According to SOGGA, the (101) facet of Ca-Mg-La compound CaMg₅La₄ in P4/mmm (15.4 Å film) has a work function of 2.9 eV.